Computed values

Within DFT (PBEsol), Y$_{2}$Nb$_{2}$C$_{3}$(110) surface (No. 12) (9.7 Å film) is found to have a density of electronic states g(E) within roughly 0.2 eV on either side of the Fermi level of 0.523 states/eV per atom.
The (100) surface of LaCoAs2 (P4/nmm) (11.7 Å film) was studied in DFT (PBEsol), where its density of electronic states g(E) within roughly 0.2 eV on either side of the Fermi level equals 0.611 states/eV per atom and its largest atomic spin magnetic moment equals 0.000 μ_B.
La$_{2}$Zr$_{3}$Zn$_{2}$(11$\bar{2}$0) surface (No. 160) (10.2 Å film) was studied in vdW-DF-cx, where its density of electronic states g(E) within roughly 0.2 eV on either side of the Fermi level equals 1.171 states/eV per atom.
The (100) surface of BaAg2GaSn (P4/nmm) (11.8 Å film) was studied in r2SCAN+SOC, where its density of electronic states g(E) within roughly 0.2 eV on either side of the Fermi level equals 0.547 states/eV per atom.
Sr$_{2}$AuCu(010) surface (No. 11) (6.7 Å film) was studied in DFT (r2SCAN), where its density of electronic states g(E) within roughly 0.2 eV on either side of the Fermi level equals 0.505 states/eV per atom.
LaRu$_{2}$GeP(100) surface (No. 107) (8.3 Å film) was studied in DFT (PBEsol), where its density of electronic states g(E) within roughly 0.2 eV on either side of the Fermi level equals 0.562 states/eV per atom.
Within r2SCAN+SOC, CaRuB (P4/nmm) is found to have a density of electronic states g(E) within roughly 0.2 eV on either side of the Fermi level of 0.523 states/eV per atom.
RhAl$_{6}$Ge$_{2}$(10$\bar{1}$0) surface (No. 189) (5.8 Å film) was studied in MS-B86bl, where its density of electronic states g(E) within roughly 0.2 eV on either side of the Fermi level equals 0.376 states/eV per atom.
A (110) film of Co2GaAl (about 8 Å thick, with Mn for the outermost Al) was studied in DFT (PBEsol), where its density of electronic states g(E) within roughly 0.2 eV on either side of the Fermi level equals 0.944 states/eV per atom, its spin polarization ratio near the Fermi energy equals 22.25 % and its largest atomic spin magnetic moment equals 3.134 μ_B.
The (0001) surface of Mg2In7 (P-31m) (7.3 Å film) was studied in WC (remark: doubtful: the k-mesh, or the interpolation on it, may be too coarse), where its density of electronic states g(E) within roughly 0.2 eV on either side of the Fermi level equals 0.553 states/eV per atom.
Cu$_{5}$P$_{2}$(110) surface (No. 72) (10.2 Å film) was studied in DFT (PBEsol), where its density of electronic states g(E) within roughly 0.2 eV on either side of the Fermi level equals 0.371 states/eV per atom.
The (100) surface of CrRu3 (Imm2) (8.0 Å film) was studied in TASK, where its density of electronic states g(E) within roughly 0.2 eV on either side of the Fermi level equals 1.080 states/eV per atom.